According to HSE06, monoclinic GeSi3HBr (P2_1/m) has a heat of formation of -0.2 eV per atom.
At the r2SCAN level, rhombohedral BaReF6 (R-3m) shows a heat of formation of -3.1 eV per atom.
At the r2SCAN level, tetragonal BiInO3 (I4/m) shows a heat of formation of -1.4 eV per atom.
At the r2SCAN+rVV10 level, Ge4SbTe3 (R-3m) shows a heat of formation of 0.0 eV per atom.
At the r2SCAN+rVV10 level, cubic BaTaO3 (Pm-3m) shows a heat of formation of -3.2 eV per atom.
At the r2SCAN level, trigonal MgHf6N3S6 (P-31m) shows a heat of formation of -1.8 eV per atom.
At the r2SCAN level, orthorhombic LuHf2Ta4N8 (Cmcm) shows a heat of formation of -1.5 eV per atom.
According to r2SCAN, L11 PtCu has a heat of formation of -0.2 eV per atom.